Calculated properties

transition-state theory on r2SCAN+rVV10 predicts that bis(ethylcyclopentadienyl)ruthenium adsorbed on a full inhibitor layer of butanal (bound by butanal → C4H7O* + ½ H2; 3.8 per nm²), less one molecule per cell, on bare Ru(0001) surface (1.57 nm² supercell) (remark: not checked against measurements; the inhibitors move aside, over an unknown barrier; with estimated vibrations) has a molecular desorption activation energy from the local Arrhenius slope at 250 °C of 0.84 eV, a base-10 logarithm of the Arrhenius A factor for non-dissociative desorption in s⁻¹ at 250 °C of 18.2, a log10 k_des (k_des in s⁻¹) for desorption of the intact molecule at 150 °C of 8.2, a log10 k_des (k_des in s⁻¹) for desorption of the intact molecule at 250 °C of 10.1 and a log10 k_des (k_des in s⁻¹) for desorption of the intact molecule at 350 °C of 11.4.
rev-vdW-DF2//r2SCAN+rVV10 gives the reaction AsH3(g) → AsH2* + H* (dissociative adsorption; AsH2 goes to the Ge atom and H to the Sn atom) at neighbouring atoms of two dimers in one row (bare Ge and bare Sn) on clean germanium (001) surface with a 2×1 reconstruction (2.56 nm² surface cell) (remark: not checked against measurements) an energy change on going from the separated reactants to the product of -0.82 eV.
DFT-r2SCAN gives amorphous gallium zinc oxide (Ga:Zn = 1:1 in atomic ratio) with interstitial oxygen (peroxide site, bond lengths at q = 0: O–Zn 1.96 and 1.98 Å on one end, O–Ga 1.91 Å and O–Zn 2.17 Å on the other) (remark: a learned potential made the glass; not checked against measurements, and a related check on crystals missed; the RPA puts such levels lower in energy; one site in one model) a (0/2−) CTL below the CBM of 1.09 eV.
r2SCAN-D4//ωB97X-D3(BJ) predicts that the gas-phase dissociative electron attachment e⁻ + Ta(NtBu)(NEtMe) → Ta(NtBu) + NEtMe⁻ (remark: not checked against measurements) has a thermochemical threshold at 0 K of 3.24 eV.
r2SCAN+rVV10 predicts that the band of the bend of OH bonded to Hf (2 modes per cell) at the reacting site before the step Hf-O-H* + SiH3(NiPr2) → Hf-O-SiH3* + HNiPr2 (earlier: HfCl4 binds at O-H and loses Cl as HCl, then H2O replaces the grafted group's Cl with OH, releasing HCl (three times)) on α-cristobalite SiO2(101) slab bearing 4.9 single silanols (≡Si-OH) per square nanometer of surface (cell area 1.6 nm²) (remark: less sure, as it couples to atoms that were held) has a participation of the named motion in the band of 61 %.
r2SCAN+rVV10 + spin-orbit coupling gives an extra Sn atom on the surface of free-standing puckered monolayer SnS (remark: an unsure charge correction; such values missed their lab check) a (−/2−) CTL above the VBM of 1.73 eV, a (−/2−) CTL below the CBM of 0.05 eV and an ε(-1/-2) vs. vacuum of -3.23 eV.
DFT-r2SCAN predicts that the H_i–B_Mg complex in periclase (MgO) (charge +2, Cs symmetry, local vibrational mode: the 5th highest of 7, mostly of atoms other than the defect's H and B) has a kinetic energy distribution (KED) fraction for the most strongly contributing of 3 O atoms located 1.40 Å from the defect B of 0.32, a fraction of the mode's kinetic energy on an O atom 1.40 Å from the defect's B (2nd largest fraction among 3 such atoms) of 0.31, a mode kinetic energy fraction on O at 1.40 Å from the defect B atom (3rd highest value among 3 such neighbors) of 0.31 and a fraction of the mode's kinetic energy localized on the defect's H atom of 0.02.
DFT-PBEsol gives epsilon-Cu3Sn (space group Pmmn) (with the a axis shorter than b) (remark: not checked against measurements) an a-axis Drude plasma energy squared of 58.1 eV², a squared Drude plasma frequency (ħω_p)² along b of 55.1 eV² and a ħ²ω_p² (Drude, E ∥ c) of 52.0 eV².
DFT-r2SCAN gives the 90° Shockley partial in ZnSe (space group F-43m) (Burgers vector 1/6⟨112⟩, line along ⟨110⟩, glide plane (111), core structure: glide set, unreconstructed, dipole array with cores 19 Å apart) (remark: not checked against measurements) a shortest Zn-Se bond length at the Zn core of 2.34 Å and a length of the most extended zinc–selenium bond at the zinc core of 2.64 Å.
transition-state theory on HSE06-D3(BJ)//r2SCAN+rVV10 gives the reaction PH3 → PH2* + H* on amorphous HfO2 with 6.7 OH per nm² (1.19 nm² cell, gas at 10 Pa) (remark: r2SCAN+rVV10 missed its lab check on sticking probabilities; a lower path may exist; one patch of a glass that a learned potential made; other bonds change too; the product can fall back, so it assumes a further step that takes 1 s; with estimated vibrations) a log10 of the site-normalized net reaction rate in s⁻¹ at 150 °C, with competing channels neglected of -25.6, a log10 of the site-normalized net reaction rate in s⁻¹ at 250 °C, with competing channels neglected of -22.9, a log10 of the site-normalized net reaction rate in s⁻¹ at 350 °C, with competing channels neglected of -21.1 and a log10 of the site-normalized net reaction rate in s⁻¹ at 450 °C, with competing channels neglected of -19.8.
r2SCAN+rVV10 gives a C atom (in C3H5O; bonded to O and C, and to O of the surface) of reacted EtCOOH (split into C3H5O (on Ir and O) and OH (on Ir)) on Ir(111)-(2×2) with 0.25 ML of O in fcc sites (surface coverage 0.98 nm⁻²) (remark: other products may be lower) a d(C–O) of 1.27 Å, a length of the C–C bond of 1.50 Å, a bond length between adsorbate C and surface O of 1.27 Å and a height z (z = 0 at the top heavy atom of the adsorbate-free surface) of 1.4 Å.
ωB97X-D3(BJ) gives gaseous InBr3(SMe2)⁻ (doublet, anion of: tribromo(dimethyl sulfide)indium) a largest angle subtended at In by Br and S of 87 deg.
r2SCAN+rVV10 predicts that Ni_6 on TiN(111) whose next N layer is fully replaced by O (unreacted with the surface) (remark: this method missed its lab check; an idealized termination) has an energy of the heaped or upright form less the flat-lying form of -0.12 eV.
RPBE//rev-vdW-DF2 gives MoOBr(a) → MoO(a) + Br(a) on the Si-terminated (112) face of the tetragonal polymorph of MoSi2 a reaction barrier measured from the adsorbed reactant of 0.55 eV.
HSE06 on r2SCAN geometries gives an O atom (bonded to 2 Ga and 2 Zn; 2.65 Å from the defect) at interstitial H (charge -1; as H on metal; nearest metals Zn at 1.7 Å, Zn at 1.8 Å, Zn at 1.9 Å, Ga at 3.1 Å and Ga at 3.5 Å) in a-GaZnO (Ga:Zn = 2:1) (remark: such values missed their lab check; a learned potential made the glass; usually not the lowest form at this charge; includes a lasting rearrangement of the glass) a ¹⁷O quadrupolar coupling constant C_Q of -3.76 MHz.
PBEsol + Landauer transport gives the asymmetric 33.6° grain boundary (-2 -13 5)/(-3 -3 2) (Σ33) in fcc Rh (remark: the same calculation in r2SCAN missed its lab check) a specific resistance of 0.479 fΩ m², an average probability that an electron coming from the (-2 -13 5) grain is reflected of 53.6 %, an average probability that an electron coming from the (-3 -3 2) grain is reflected of 50.6 % and a Landauer conductance divided by cross-sectional area of 1.089 ×10¹⁵ S/m².